Computed values

DD-r²SCANH with spin-orbit coupling predicts that rhombohedral Bi3ScO6 (space group No. 148) has a lowest direct band-to-band transition energy minus band gap in DD-r2SCANH of 0.00 eV.
DD-r²SCANH with spin-orbit coupling predicts that hexagonal InGa2N3 (space group No. 186) has a lowest direct band-to-band transition energy minus band gap in DD-r2SCANH of 0.00 eV.
DD-r²SCANH with spin-orbit coupling predicts that tetragonal CuAlSnSe4 (space group No. 82) has a lowest direct band-to-band transition energy minus band gap in DD-r2SCANH of 0.00 eV.
DD-r²SCANH with spin-orbit coupling gives hexagonal BaTiO3 (space group No. 194) a lowest direct band-to-band transition energy minus band gap in DD-r2SCANH of 0.00 eV.
DD-r²SCANH with spin-orbit coupling gives double perovskite Sr2MgUO6 a lowest direct band-to-band transition energy minus band gap in DD-r2SCANH of 0.00 eV.
DD-r²SCANH with spin-orbit coupling gives monoclinic ordered RuSe0.5S1.5 (space group No. 4) a lowest direct band-to-band transition energy minus band gap in DD-r2SCANH of 0.32 eV.
DD-r²SCANH with spin-orbit coupling gives monoclinic As2Se3 a lowest direct band-to-band transition energy minus band gap in DD-r2SCANH of 0.25 eV.
DD-r²SCANH with spin-orbit coupling predicts that Zn3Ta2O8 (space group C2/c) has a lowest direct band-to-band transition energy minus band gap in DD-r2SCANH of 0.01 eV.
DD-r²SCANH with spin-orbit coupling gives hexagonal BaNb4O11 (space group No. 182) a lowest direct band-to-band transition energy minus band gap in DD-r2SCANH of 0.18 eV.
DD-r²SCANH gives 2-MnP4 a lowest direct band-to-band transition energy minus band gap in DD-r2SCANH of 0.11 eV.
DD-r²SCANH predicts that ScP3O9 (space group Cc) has a lowest direct band-to-band transition energy minus band gap in DD-r2SCANH of 0.08 eV.
DD-r²SCANH with spin-orbit coupling gives NaCuO (space group I4/mmm) a lowest direct band-to-band transition energy minus band gap in DD-r2SCANH of 0.18 eV.
DD-r²SCANH with spin-orbit coupling gives tetragonal ordered Cd0.8Zn0.2Se (space group No. 82) a lowest direct band-to-band transition energy minus band gap in DD-r2SCANH of 0.00 eV.
DD-r²SCANH with spin-orbit coupling gives monoclinic CsAs3O8 (space group No. 15) a lowest direct band-to-band transition energy minus band gap in DD-r2SCANH of 0.00 eV.
DD-r²SCANH with spin-orbit coupling gives orthorhombic RbBaPO4 (space group No. 62) a lowest direct band-to-band transition energy minus band gap in DD-r2SCANH of 0.00 eV.
DD-r²SCANH with spin-orbit coupling predicts that boron subarsenide (B6As) has a lowest direct band-to-band transition energy minus band gap in DD-r2SCANH of 0.13 eV.
DD-r²SCANH with spin-orbit coupling predicts that trigonal Mg4Sb2O9 (space group No. 165) has a lowest direct band-to-band transition energy minus band gap in DD-r2SCANH of 0.00 eV.
DD-r²SCANH with spin-orbit coupling gives monoclinic BiBO3 (space group No. 14) a lowest direct band-to-band transition energy minus band gap in DD-r2SCANH of 0.08 eV.
DD-r²SCANH with spin-orbit coupling predicts that orthorhombic ZnSiN2 (space group No. 26) has a lowest direct band-to-band transition energy minus band gap in DD-r2SCANH of 0.02 eV.
DD-r²SCANH predicts that orthorhombic Nd3SbO7 (space group No. 63) (remark: 4f levels left out) has a lowest direct band-to-band transition energy minus band gap in DD-r2SCANH of 0.29 eV.
DD-r²SCANH with spin-orbit coupling gives orthorhombic Y2TiSnO7 (space group No. 74) a lowest direct band-to-band transition energy minus band gap in DD-r2SCANH of 0.20 eV.
DD-r²SCANH with spin-orbit coupling predicts that orthorhombic HfSnO4 (space group No. 65) has a lowest direct band-to-band transition energy minus band gap in DD-r2SCANH of 0.00 eV.
DD-r²SCANH with spin-orbit coupling gives monoclinic Ge2SiSe6 (space group No. 15) a lowest direct band-to-band transition energy minus band gap in DD-r2SCANH of 0.12 eV.
DD-r²SCANH with spin-orbit coupling predicts that trigonal Mg3TeSe2 (space group No. 164) has a lowest direct band-to-band transition energy minus band gap in DD-r2SCANH of 1.03 eV.